Calculated properties

MgRh6As4 [No. 187] was studied in r2SCAN, where its T_c assuming an effective Coulomb repulsion μ* of 0.10 equals 1.3 K and its T_c assuming an effective Coulomb repulsion μ* of 0.16 equals 0.31 K.